[DFT (LDA)] (010) TiVSi₄ surface [Amm2], 5.1 Å thick layer: WF = 4.8 eV
[DFT-PBEsol] (112̄0) NiAs-type titanium monoarsenide surface [P6₃/mmc], 3.6 Å thick layer: WF = 4.8 eV